Simulation summary

Crystal  Space group  System  Theory  Remark  Defect formation energy [eV]
Ru3CoNi2Al6  I4/mmm, No. 139  Ru_Al⁰ (8-fold site), supercell size: 24 atoms, reference: pure elements  DFT (PBEsol)  -  2.83
ordered Y3In0.75Al0.25  P4/mmm, No. 123  V_Y⁰ (site 1 of 5), supercell size: 32 atoms, reference: pure elements  DFT (r2SCAN)  -  1.17
WTi2C2Si  P3m1, No. 156  H_i⁰, supercell size: 48 atoms, reference: pure elements  PET-OMAD-S (machine-learned potential)  -  0.23
Pd2SbTe3  P-3, No. 147  Pd_Sb⁰, supercell size: 36 atoms, reference: pure elements  MS-B86bl  doubtful: it includes the strain energy of another functional's geometry  0.60
NaCaLuH6  P-6, No. 174  He_i⁰, supercell size: 27 atoms, reference: pure elements  r2SCAN+rVV10  -  0.77
Ba2S  P4/nmm, No. 129  Ba_i⁰, supercell of 24 atoms, under sulfur-rich conditions  DFT (r2SCAN)  -  4.13
Sn3GeS2Se6  P3m1, No. 156  V_Se⁰ (site 6 of 6), supercell size: 36 atoms, reference: pure elements  r2SCAN+D3(BJ)  -  0.49
Sr2Au3Ga6  P31m  neutral Sr vacancy, 33-atom cell, from the pure elements  DFT (r2SCAN)  -  3.23
WMo5N6  R32, No. 155  V_Mo⁰ (site 1 of 3), supercell size: 48 atoms, reference: pure elements  r2SCAN+SOC  -  -1.37
ScHf5N5  P-1  neutral Hf vacancy (site 3 of 3), 33-atom cell, from the pure elements  DFT (PBEsol)  -  3.59
CaPtGa  P-6m2, No. 187  V_Ca⁰, supercell size: 36 atoms, reference: pure elements  hybrid DFT (HSE06)  doubtful: it includes the strain energy of another functional's geometry  3.00
ordered Sn0.25Ge0.75O2  C2/m, No. 12  O_i⁰, supercell size: 36 atoms, reference: pure elements  SevenNet-0 (machine-learned potential)  -  2.80
Ag6Zn6Sn  C2/m, No. 12  B_i⁰, supercell size: 26 atoms, reference: pure elements  DFT (PBEsol)  -  2.00
MoSn2  I4/mcm, No. 140  H_i⁰, supercell of 24 atoms, under molybdenum-rich conditions  DFT (r2SCAN)  -  0.51
ScCu2Si  Cmcm, No. 63  Si_Cu⁰, supercell size: 32 atoms, reference: pure elements  DFT (PBEsol)  -  -0.35
Ba2GeNAs  P21/m, No. 11  V_Ba⁰ (3-fold site), supercell size: 40 atoms, reference: pure elements  DFT (r2SCAN)  -  3.82
YSc4AlN6  P3m1  neutral Y-on-Al antisite, 48-atom cell, from the pure elements  DFT (r2SCAN)  -  -0.35
Hf5C3Si2  C2/m  neutral C vacancy (site 2 of 2), 30-atom cell, from the pure elements  PET-OMAD-S (machine-learned potential)  -  3.01
SrMg5Y4  P4/mmm, No. 123  V_Mg⁰ (site 1 of 3), supercell size: 40 atoms, reference: pure elements  PET-OMAD-S (machine-learned potential)  -  1.29
Nb4AlGeC2  P-6m2  neutral Nb vacancy (site 2 of 2), 32-atom cell, from the pure elements  DFT (PBEsol)  -  4.31
Zr2Ru12Si7  P-6  neutral Zr interstitial, 42-atom cell, from the pure elements  DFT (r2SCAN)  -  2.86
TbFe2Si2  I4/mmm  neutral N interstitial, 25-atom cell, from the pure elements  MACE-MPA-0 (machine-learned potential)  not the ground state  0.11
Zn8S3Te5  Pm  neutral Zn vacancy (site 8 of 8), 32-atom cell, from the pure elements  DFT (r2SCAN)  -  2.32
Rh2PdSb  I4/mmm, No. 139  V_Pd⁰, supercell size: 32 atoms, reference: pure elements  PET-OMat-S (machine-learned potential)  -  0.33